DFT results

With B3LYP, we obtain for tetragonal ordered CdS0.5Se0.5 in P-4m2 a calculated direct gap E_g,dir of 1.904 eV.
With SevenNet-l3i5 (machine-learned potential), we obtain for monoclinic ordered CuGaSe1.5S0.5 in C2 (at a pressure of 4 GPa) (remark: without LO-TO splitting) a highest Γ-point phonon frequency of 326 cm⁻¹.
With PBEsol, we obtain for In2AlGaSe4 in P1 (remark: doubtful) an ε_s of 26.8.
Calculations on Ta5TiC3 in P3m1 with PBEsol (remark: without LO-TO splitting) yield a highest Γ-point phonon frequency of 671 cm⁻¹.
Calculations on rhombohedral Hf5GeN8 in R-3m with r2SCAN yield an average volume per atom of 12.7 Å3/atom.
Calculations on monoclinic ordered MoS1.5Se0.5 in Pm with rVV10 yield an average volume per atom of 19.2 Å3/atom.
Calculations on cubic ZrAgNi4 in F-43m with r2SCAN yield a mass density of 9.256 g/cm3, an average nearest-neighbor distance ⟨d_NN⟩ of 2.526 Å, a cell length a of 6.778 Å and a mean bond length between the Ni site and its 6 nearest neighbours of 2.396 Å.
With rVV10, we obtain for orthorhombic InSbS3 in Cmc2_1 an average volume per atom of 24.8 Å3/atom.